Computed values

With r2SCAN, we obtain for an O atom (bonded to 2 Ga and 1 Zn; 3.27 Å from the defect) at interstitial H (charge -1; as H on metal; nearest metals Zn at 1.6 Å, Zn at 1.7 Å, Zn at 2.8 Å, Ga at 3.0 Å and Zn at 3.1 Å) in amorphous ternary oxide containing gallium and zinc in a mole ratio of 2 to 1 (remark: not checked against measurements; a learned potential made the glass; usually not the lowest form at this charge; without the cell's charged background, about 0.2 eV higher per unit of positive charge; with the core hole its sign may differ) an O 1s binding energy shift in the initial-state approximation, relative to the O mean in the pristine film of 0.14 eV and a ΔEB(O 1s, initial state) with respect to the same site in the defect-free cell of 0.04 eV.